Calculated properties

Q: What does DFT-r2SCAN give for CrVO4 (space group C2/m)?
A: The calculated band gap is 0.9 eV.
As measured, CrVO4 (phase II) has a band gap of 2.6 eV.

Task: estimate the DFT-r2SCAN result for Nb2ScO6 (space group P2_1, #4).
Answer: calculated band gap 0.0 eV

Q: What does DFT (LDA) give for ordered WS0.5Se1.5 (space group Imm2, #44)?
A: The calculated band gap is 1.0 eV.

Task: estimate the DFT-HSE06 result for ordered MgS0.25Se0.5Te0.25 (space group I-42m, #121).
Answer: calculated band gap 3.4 eV